Within HSE06, Ti2Lu2O7 (space group No. 12) ([001] axis strained uniaxially by +1.5%) is found to have a computed minimum direct band gap of 5.602 eV, a total energy per atom referenced to zero strain of 1.296 meV/atom and a σ (uniaxial, tension positive) of 1.966 GPa. NiAs2 (space group C2/c) (on the lattice of PdAs2) was studied in HSE06, where its computed minimum direct band gap equals 1.008 eV. Measurements on unstrained NiAs2 (β, rammelsbergite, marcasite type, Pnnm) find a band gap of 0.05 eV (ceramic, thermal gap, approximate, from data at 400-500 K, resistivity vs temperature). Within r²SCANh, LaLi3P2 (space group No. 164) is found to have a computed minimum direct band gap of 1.619 eV. A-type Ac2O3 (at p = 8 GPa) was studied in HSE12+SOC, where its computed minimum direct band gap equals 5.569 eV. Within evGW0@r²SCAN, BSb (space group No. 136) is found to have a computed minimum direct band gap of 1.310 eV. Ca2LaTaO6 (space group R-3) was studied in mTASK, where its computed minimum direct band gap equals 5.691 eV. Within HSE06, Zn4HgTe5 (space group No. 160) (at p = 1.5 GPa) is found to have a computed minimum direct band gap of 1.396 eV. Within HSE06, BiAg5Ba2Se5S (space group No. 8) is found to have a computed minimum direct band gap of 1.779 eV.